Computed values

Calculations on K3ClBr2 [P3m1] (P3m1-ordered, unlike-pair fraction 31%) with DFT (PBEsol) yield a calculated density of 2.570 g/cm3, an average nearest-neighbor distance of 3.216 Å, an a-axis lattice constant of 4.428 Å and a c of 23.78 Å. Calculations on CdZnAl4O8 [F-43m] (+4.5% axial strain in the [110] direction) with DFT (PBE) yield a calculated density of 4.663 g/cm3, an average nearest-neighbor distance of 1.942 Å, a minimum first-shell distance around O of 1.908 Å, a maximum distance from O to its first-shell neighbors of 2.114 Å and a mean transverse normal strain of -1.339 %. With r2SCAN meta-GGA, we obtain for LaCu2Ge2 [I4/mmm] a calculated density of 7.559 g/cm3, an average nearest-neighbor distance of 2.617 Å, an a-axis lattice constant of 4.216 Å, a c of 10.17 Å and an average nearest-neighbor distance at the 4-coordinate Cu site of 2.461 Å. Experimentally, it has a = 4.265, c = 10.17 Å (CeAl2Ga2 type). Calculations on BiTiO3 [P4mm] with DFT (PBEsol) yield a calculated density of 8.091 g/cm3, an average nearest-neighbor distance of 2.011 Å, an a-axis lattice constant of 3.946 Å, a c of 4.018 Å and an average nearest-neighbor distance at the 6-coordinate Ti site of 2.006 Å.